Simulation summary

GaLaOSSe (#11)
functional: DFT-PBEsol
S-wave velocity of the polycrystalline material: 2.530 km s⁻¹
ΘD (elastic): 316.0 K

Mg2PbSe4Sn (#10)
functional: DFT-PBEsol
S-wave velocity of the polycrystalline material: 2.256 km s⁻¹
ΘD (elastic): 259.5 K

Na2ScPS4 (P2/m)
functional: DFT-PBEsol
S-wave velocity of the polycrystalline material: 3.712 km s⁻¹
ΘD (elastic): 459.0 K

Mg5S2SeTe2 (#44)
functional: PET-MAD-S 1.6 (machine-learned potential)
S-wave velocity of the polycrystalline material: 2.362 km s⁻¹
ΘD (elastic): 261.5 K

ZnC4H4SeS3 (#1)
functional: DFT-PBEsol
S-wave velocity of the polycrystalline material: 2.010 km s⁻¹
ΘD (elastic): 260.4 K

BaGa2S2Se2 (#66)
functional: DFT-PBEsol
S-wave velocity of the polycrystalline material: 2.024 km s⁻¹
ΘD (elastic): 224.3 K

MgCd2Zn2O5 (Imm2)
functional: DFT-PBEsol
S-wave velocity of the polycrystalline material: 2.224 km s⁻¹
ΘD (elastic): 315.4 K

Co6Pd3Rh (#38)
functional: PET-OMat-S (machine-learned potential)
S-wave velocity of the polycrystalline material: 2.843 km s⁻¹
ΘD (elastic): 405.7 K

Ca3O8Sn2Sr (#6)
functional: DFT-PBEsol
S-wave velocity of the polycrystalline material: 3.503 km s⁻¹
ΘD (elastic): 490.1 K

Ag2Al2SSe2Te (#5)
functional: PET-OMAD-S (machine-learned potential)
S-wave velocity of the polycrystalline material: 1.943 km s⁻¹
ΘD (elastic): 224.0 K

Be3Cd2STe4 (#8)
functional: MACE-MPA-0 (machine-learned potential)
S-wave velocity of the polycrystalline material: 2.070 km s⁻¹
ΘD (elastic): 233.4 K

Mg2Nb2S7 (#12)
functional: DFT-PBEsol
S-wave velocity of the polycrystalline material: 2.219 km s⁻¹
ΘD (elastic): 256.7 K

Al2GaSb3 (#20)
functional: DFT-r2SCAN
S-wave velocity of the polycrystalline material: 2.675 km s⁻¹
ΘD (elastic): 286.7 K

FePb2 (I4/mcm)
functional: DFT-PBEsol
S-wave velocity of the polycrystalline material: 1.744 km s⁻¹
ΘD (elastic): 208.3 K

AlAsInP (#17)
functional: DFT-PBEsol
S-wave velocity of the polycrystalline material: 2.862 km s⁻¹
ΘD (elastic): 329.2 K

Be2HgTe4Zn (#25)
functional: DFT-PBEsol
S-wave velocity of the polycrystalline material: 2.049 km s⁻¹
ΘD (elastic): 228.8 K